Simulation summary

silicon (Fd-3m), substitutional C on the Si site at a perfect screw dislocation, Burgers vector 1/2⟨110⟩, line along ⟨110⟩, core structure: glide set, reconstructed with a double period, one defect per 15.4 Å of line
functional: r2SCAN meta-GGA
remark: this method missed its lab check
defect–dislocation binding energy for q = 0, positive for attraction: 0.28 eV